{"compound": "fluorinated monoclinic HfO2(001), with 7.6 bridging F per nm², then modified (O replaced by 2 F: 0.9 per nm²)", "system": "recoil ejection of HfF3 from the surface, kick along the outward normal to the group HfF3 as a whole with ligands that it shared with its neighbours, which has 4 Hf-O and 3 F-Hf bonds to the surface and whose Hf lies 2.30 Å below the highest atom, 1.06 nm² cell at 0 K, one trajectory after a recoil of 23.94 eV, the departing fragment being the kicked atoms with any ligands that hung on them, less any that have broken away", "method": "r²SCAN molecular dynamics", "remark": "may be off, as the trajectory didn't conserve energy well", "largest surface-ward force on the departing fragment [eV/Å]": 8.94, "fragment rise at F_max [Å]": 0.66}